First-principles data

TiSSe (R3m, No. 160), freestanding sheet, number of layers: 1
functional: PET-MAD-S 1.6 (machine-learned potential)
remark: doubtful: it includes the strain energy of another functional's geometry
formation enthalpy: -1.25 eV/atom

BiSbSe2Te, freestanding sheet
functional: PBE
formation enthalpy: -0.24 eV/atom

ordered SrHf0.5Zr0.5O3 (P4/mcc, No. 124)
functional: r2SCAN
formation enthalpy: -3.62 eV/atom

ordered AlAs0.75P0.25 (P-43m, No. 215)
functional: revPBE+D3(BJ)
formation enthalpy: -0.39 eV/atom